Relaxed structures from a DFT study of CH2CHCHCH2 adsorbed on Si-terminated hexagonal MoSi2(10-11)

They can include metastable forms and reference structures, such as a clean host or a free molecule. Learned potentials proposed many of the starting structures, and made any amorphous part.

A slab (C4H6Mo18Si42), relaxed in rev-vdW-DF2 with the first 27 atoms held:
70
Lattice="10.3614 0 0 -1.1248 10.3002 0 0 0 22.5" pbc="T T F"
Si 4.466 0.665 6
Si 9.451 2.389 6.018
Si 7.545 4.098 6
Si 2.169 5.822 6.018
Si 0.262 7.532 6
Si 5.248 9.255 6.018
Si 1.502 1.751 6.596
Si 4.58 5.184 6.596
Si 7.659 8.617 6.596
Si 7.383 1.099 7.139
Mo 5.476 2.832 7.148
Si 0.1 4.532 7.139
Mo 8.555 6.265 7.148
Si 3.179 7.965 7.139
Mo 1.273 9.699 7.148
Mo 9.818 0.487 7.717
Mo 2.536 3.92 7.717
Mo 5.614 7.354 7.717
Si 3.408 1.566 8.296
Mo 8.417 3.292 8.287
Si 6.487 4.999 8.296
Mo 1.134 6.726 8.287
Si -0.796 8.433 8.296
Mo 4.213 10.159 8.287
Si 0.491 2.657 8.839
Si 3.57 6.09 8.839
Si 6.649 9.524 8.839
Si 1.386 0.371 9.359
Si 6.359 2.117 9.396
Si 4.464 3.811 9.376
Si 9.444 5.513 9.418
Si 7.547 7.232 9.378
Si 2.161 8.964 9.423
Si 8.772 1.47 10.054
Si 1.498 4.902 10.071
Si 4.545 8.363 10.135
Mo 2.354 2.544 10.472
Mo 5.433 6.035 10.534
Si 0.112 7.66 10.485
Si 4.256 0.792 10.604
Si 7.359 4.254 10.571
Mo 8.458 9.381 10.58
Mo 6.692 0.251 11.059
Mo 9.797 3.614 11.173
Mo 2.525 7.024 11.204
Mo 5.262 3.022 11.575
Mo 8.375 6.432 11.583
Mo 1.036 9.91 11.57
Si 6.47 8.2 11.834
Si 0.292 1.242 11.851
Si 3.35 4.626 11.883
Si 7.659 2.382 12.22
Si 0.421 5.8 12.231
Si 3.354 9.248 12.334
Si -0.612 8.342 12.7
Si 8.624 0.192 12.757
Si 3.207 1.688 12.808
Si 6.308 5.034 12.806
Si 1.456 3.382 12.85
Si 4.391 6.638 12.9
C 6.401 8.231 13.848
H 7.003 7.361 14.146
C 3.981 9.123 14.145
C 4.957 7.96 14.258
C 7.095 9.506 14.347
H 4.391 10.085 14.495
H 3.07 8.912 14.729
H 7.983 9.282 14.958
H 6.426 10.141 14.95
H 4.918 7.49 15.256

A slab (C4H6Mo18Si42), relaxed in rev-vdW-DF2 with the first 27 atoms held:
70
Lattice="10.3614 0 0 -1.1248 10.3002 0 0 0 22.5" pbc="T T F"
Si 4.466 0.665 6
Si 9.451 2.389 6.018
Si 7.545 4.098 6
Si 2.169 5.822 6.018
Si 0.262 7.532 6
Si 5.248 9.255 6.018
Si 1.502 1.751 6.596
Si 4.58 5.184 6.596
Si 7.659 8.617 6.596
Si 7.383 1.099 7.139
Mo 5.476 2.832 7.148
Si 0.1 4.532 7.139
Mo 8.555 6.265 7.148
Si 3.179 7.965 7.139
Mo 1.273 9.699 7.148
Mo 9.818 0.487 7.717
Mo 2.536 3.92 7.717
Mo 5.614 7.354 7.717
Si 3.408 1.566 8.296
Mo 8.417 3.292 8.287
Si 6.487 4.999 8.296
Mo 1.134 6.726 8.287
Si -0.796 8.433 8.296
Mo 4.213 10.159 8.287
Si 0.491 2.657 8.839
Si 3.57 6.09 8.839
Si 6.649 9.524 8.839
Si 1.391 0.376 9.363
Si 6.366 2.117 9.411
Si 4.466 3.802 9.381
Si 9.436 5.536 9.417
Si 7.551 7.243 9.383
Si 2.15 8.944 9.396
Si 4.551 8.321 10.042
Si 8.758 1.48 10.088
Si 1.473 4.908 10.072
Si 4.261 0.799 10.502
Mo 5.422 5.983 10.483
Mo 8.544 9.448 10.533
Mo 2.309 2.513 10.61
Si 7.333 4.248 10.589
Si 0.074 7.675 10.59
Mo 6.661 0.179 11.079
Mo 9.734 3.624 11.155
Mo 2.517 7.032 11.182
Mo 1.142 9.845 11.511
Mo 5.254 3.014 11.616
Mo 8.322 6.483 11.625
Si 3.429 4.704 11.807
Si 6.372 8.114 11.853
Si 0.333 1.268 11.959
Si 3.506 9.283 12.192
Si 7.663 2.365 12.255
Si 0.345 5.842 12.262
Si 1.353 3.67 12.745
Si 3.414 1.551 12.804
Si 6.274 5.116 12.832
Si 7.306 10.287 12.827
Si 4.563 6.87 12.87
Si 8.899 8.547 12.93
H 0.969 9.225 13.549
C 0.871 0.754 13.858
C -0.07 9.528 13.885
C 2.106 1.571 14.288
H 0.031 1.026 14.528
C 1.699 3.029 14.505
H 2.513 3.628 14.942
H -0.051 9.147 14.924
H 0.806 3.133 15.148
H 2.571 1.128 15.191

A slab (C4H6Mo18Si42), relaxed in rev-vdW-DF2 with the first 27 atoms held:
70
Lattice="10.3614 0 0 -1.1248 10.3002 0 0 0 22.5" pbc="T T F"
Si 4.466 0.665 6
Si 9.451 2.389 6.018
Si 7.545 4.098 6
Si 2.169 5.822 6.018
Si 0.262 7.532 6
Si 5.248 9.255 6.018
Si 1.502 1.751 6.596
Si 4.58 5.184 6.596
Si 7.659 8.617 6.596
Si 7.383 1.099 7.139
Mo 5.476 2.832 7.148
Si 0.1 4.532 7.139
Mo 8.555 6.265 7.148
Si 3.179 7.965 7.139
Mo 1.273 9.699 7.148
Mo 9.818 0.487 7.717
Mo 2.536 3.92 7.717
Mo 5.614 7.354 7.717
Si 3.408 1.566 8.296
Mo 8.417 3.292 8.287
Si 6.487 4.999 8.296
Mo 1.134 6.726 8.287
Si -0.796 8.433 8.296
Mo 4.213 10.159 8.287
Si 0.491 2.657 8.839
Si 3.57 6.09 8.839
Si 6.649 9.524 8.839
Si 1.385 0.374 9.368
Si 6.35 2.089 9.418
Si 4.463 3.799 9.387
Si 9.452 5.545 9.426
Si 7.539 7.236 9.376
Si 2.161 8.986 9.429
Si 8.769 1.477 10.073
Si 1.483 4.912 10.075
Si 4.562 8.344 10.077
Mo 2.343 2.554 10.472
Si 7.38 4.236 10.512
Mo 5.409 5.968 10.538
Mo 8.491 9.42 10.483
Si 0.063 7.714 10.57
Si 4.277 0.789 10.652
Mo 6.724 0.207 11.134
Mo 9.795 3.63 11.19
Mo 2.475 7.076 11.156
Mo 5.267 3.028 11.627
Mo 8.35 6.483 11.608
Mo 1.041 9.927 11.585
Si 0.303 1.271 11.812
Si 3.36 4.68 11.814
Si 6.446 8.142 11.837
Si 7.691 2.369 12.224
Si 0.394 5.879 12.227
Si 3.414 9.246 12.441
Si 6.576 4.973 12.707
Si 4.46 6.909 12.739
Si 3.157 1.72 12.806
Si 1.482 3.447 12.832
Si 9.41 8.597 12.829
Si 7.645 10.291 12.835
C 3.772 9.464 14.371
H 4.843 9.275 14.542
H 4.683 0.215 14.614
C 4.425 6.582 14.648
H 4.482 5.507 14.867
H 5.332 7.063 15.056
C 2.88 8.506 15.068
C 3.163 7.191 15.175
H 1.914 8.876 15.423
H 2.43 6.517 15.625

A slab (C4H6Mo18Si42), relaxed in rev-vdW-DF2 with the first 27 atoms held:
70
Lattice="10.3614 0 0 -1.1248 10.3002 0 0 0 22.5" pbc="T T F"
Si 4.466 0.665 6
Si 9.451 2.389 6.018
Si 7.545 4.098 6
Si 2.169 5.822 6.018
Si 0.262 7.532 6
Si 5.248 9.255 6.018
Si 1.502 1.751 6.596
Si 4.58 5.184 6.596
Si 7.659 8.617 6.596
Si 7.383 1.099 7.139
Mo 5.476 2.832 7.148
Si 0.1 4.532 7.139
Mo 8.555 6.265 7.148
Si 3.179 7.965 7.139
Mo 1.273 9.699 7.148
Mo 9.818 0.487 7.717
Mo 2.536 3.92 7.717
Mo 5.614 7.354 7.717
Si 3.408 1.566 8.296
Mo 8.417 3.292 8.287
Si 6.487 4.999 8.296
Mo 1.134 6.726 8.287
Si -0.796 8.433 8.296
Mo 4.213 10.159 8.287
Si 0.491 2.657 8.839
Si 3.57 6.09 8.839
Si 6.649 9.524 8.839
Si 1.384 0.35 9.382
Si 6.353 2.135 9.395
Si 4.46 3.814 9.374
Si 9.432 5.532 9.41
Si 7.541 7.239 9.366
Si 2.161 8.957 9.433
Si 1.456 4.902 10.043
Si 8.771 1.488 10.058
Si 4.562 8.367 10.18
Mo 2.341 2.532 10.488
Mo 5.426 6.011 10.5
Si 0.083 7.684 10.535
Si 4.253 0.79 10.645
Si 7.36 4.259 10.552
Mo 8.457 9.392 10.592
Mo 6.683 0.305 11.015
Mo 9.789 3.626 11.162
Mo 2.507 7.024 11.192
Mo 5.258 3.067 11.596
Mo 8.364 6.438 11.56
Mo 1.038 9.88 11.617
Si 3.217 4.555 11.772
Si 0.327 1.26 11.864
Si 6.479 8.125 11.875
Si 7.644 2.422 12.228
Si 0.382 5.866 12.232
Si 3.438 9.186 12.356
Si 8.623 0.283 12.708
Si 3.179 1.684 12.85
Si 6.43 5.135 12.801
Si -0.85 8.434 12.832
Si 1.387 3.37 12.89
Si 4.322 6.32 12.882
C 6.022 8.588 13.748
C 4.63 9.28 13.905
H 5.875 0.053 14.136
C 7.204 9.474 14.232
H 6.032 7.651 14.334
C 8.545 8.765 14.5
H 4.088 8.833 14.76
H 8.414 7.797 15.015
H 9.177 9.405 15.137
H 6.879 10.059 15.112

A slab (C4H6Mo18Si42), relaxed in rev-vdW-DF2 with the first 27 atoms held:
70
Lattice="10.3614 0 0 -1.1248 10.3002 0 0 0 22.5" pbc="T T F"
Si 4.466 0.665 6
Si 9.451 2.389 6.018
Si 7.545 4.098 6
Si 2.169 5.822 6.018
Si 0.262 7.532 6
Si 5.248 9.255 6.018
Si 1.502 1.751 6.596
Si 4.58 5.184 6.596
Si 7.659 8.617 6.596
Si 7.383 1.099 7.139
Mo 5.476 2.832 7.148
Si 0.1 4.532 7.139
Mo 8.555 6.265 7.148
Si 3.179 7.965 7.139
Mo 1.273 9.699 7.148
Mo 9.818 0.487 7.717
Mo 2.536 3.92 7.717
Mo 5.614 7.354 7.717
Si 3.408 1.566 8.296
Mo 8.417 3.292 8.287
Si 6.487 4.999 8.296
Mo 1.134 6.726 8.287
Si -0.796 8.433 8.296
Mo 4.213 10.159 8.287
Si 0.491 2.657 8.839
Si 3.57 6.09 8.839
Si 6.649 9.524 8.839
Si 1.382 0.37 9.375
Si 6.366 2.123 9.429
Si 4.464 3.806 9.371
Si 9.427 5.519 9.419
Si 7.543 7.232 9.387
Si 2.169 8.979 9.427
Si 8.761 1.474 10.069
Si 1.488 4.909 10.073
Si 4.561 8.347 10.078
Mo 2.338 2.556 10.48
Mo 5.422 5.988 10.471
Si 0.096 7.67 10.505
Mo 8.487 9.4 10.54
Si 4.262 0.848 10.569
Si 7.359 4.219 10.658
Mo 9.809 3.633 11.139
Mo 6.668 0.212 11.153
Mo 2.511 7.063 11.188
Mo 5.254 3.057 11.588
Mo 8.344 6.461 11.627
Mo 1.063 9.921 11.611
Si 0.282 1.277 11.828
Si 3.39 4.704 11.81
Si 6.435 8.113 11.821
Si 0.408 5.806 12.223
Si 3.466 9.314 12.228
Si 7.642 2.376 12.46
Si 8.651 0.038 12.717
Si -0.689 8.39 12.708
Si 3.256 1.73 12.833
Si 1.498 3.433 12.826
Si 6.233 5.158 12.803
Si 4.559 6.884 12.834
C 7.908 2.655 14.4
H 7.724 3.727 14.561
C 7.613 10.099 14.629
H 7.03 2.106 14.795
H 7.996 9.116 14.932
H 6.552 10.155 14.938
C 9.173 2.221 15.042
C 9.551 0.934 15.165
H 9.842 3.003 15.411
H 0.155 0.694 15.617
